LaY₂PuS₄ in P2/m / r²SCAN / DOS at the Fermi level: 0.58 per eV per atom